First-principles data

Calculations on Mg2Al intermetallic [Cmcm, no. 63] with DFT-r2SCAN yield a volume of 20.0 Å³ per atom.
Calculations on Ba4Lu6O13 (barium lutetium oxide) [Iba2, no. 45] with DFT-r2SCAN yield a volume of 16.6 Å³ per atom.
Calculations on FeBrCl [Cmc21, no. 36] with r2SCAN+U+rVV10 yield a volume of 23.6 Å³ per atom.
With DFT-r2SCAN, we obtain for PtCu5Au2 intermetallic [I4/mmm, no. 139] a volume of 13.6 Å³ per atom.
With DFT-r2SCAN, we obtain for Ac2Mn2S5 (actinium manganese sulfide) [C2/m, no. 12] a volume of 23.4 Å³ per atom.
Calculations on Pt3Cd2Ga intermetallic [R-3m, no. 166] with DFT-r2SCAN yield a volume of 17.1 Å³ per atom.
With DFT-r2SCAN, we obtain for Sr2NiAuSn4 intermetallic [Amm2, no. 38] a volume of 25.9 Å³ per atom.
Calculations on ZrMnSi [Pnma] with DFT-r2SCAN yield a volume of 16.2 Å³ per atom.
Calculations on Nb4MoRu3 intermetallic [Pmmm, no. 47] with DFT-r2SCAN yield a volume of 16.0 Å³ per atom.
With DFT-r2SCAN, we obtain for CaLaMg10 intermetallic [Pmmm, no. 47] a volume of 26.5 Å³ per atom.
With DFT-r2SCAN, we obtain for Mg2Fe12P7 (magnesium iron phosphide) [Pm, no. 6] a volume of 12.3 Å³ per atom.
With DFT-r2SCAN, we obtain for LaCo2Ru intermetallic [R-3m, no. 166] a volume of 19.0 Å³ per atom.
Calculations on Ta5WMo6 [Immm] with DFT-r2SCAN yield a volume of 16.5 Å³ per atom.
Calculations on RbAgPuSe2S [P21/m, no. 11] with r2SCAN+rVV10 yield a volume of 28.1 Å³ per atom.
Calculations on PbN2Cl2 [C2/m, no. 12] with r2SCAN+rVV10 yield a volume of 28.1 Å³ per atom.
Calculations on Fe3Al [Pm-3n] with DFT-r2SCAN yield a volume of 12.3 Å³ per atom.